Task: estimate the r²SCAN+rVV10 result for the band of the Hf-O stretch of OH bonded to Hf and O (mixed with the skeletal bend at O bonded to Hf and O; one mode per cell) at the reacting site after the step O-HfCl3* + H2O2 → O-HfCl2(OOH)* + HCl (earlier: HfCl4 binds at O-H and loses Cl as HCl) on Q³ α-cristobalite SiO₂(101) surface (4.9 SiOH nm⁻²) (1.6 nm² cell) (remark: not checked against measurements; the product may have lower forms; less sure, as it couples to atoms that were held).
Answer: per-cell infrared absorption intensity for light polarized normal to the surface 0.9 km/mol

Q: What does r²SCAN+rVV10 give for the band of the Si-H stretch of SiH bonded to Si (one mode per cell) at the reacting site after the step SiH2Cl* → SiH* + HCl(g) (at two bonded surface atoms (Si-SiH2Cl and Si-H)) on otherwise H-covered Si(110) (1.3 nm² cell) (remark: not checked against measurements; the product may have lower forms)?
A: The per-cell infrared absorption intensity for light polarized normal to the surface is 8.4 km/mol.